Calculated properties

* LiRhS2 (space group P3m1, trigonal): r²SCANh (remark: the crystal is unstable) hydrolysis reaction energy ΔE for H2S generation -0.18 eV per H₂O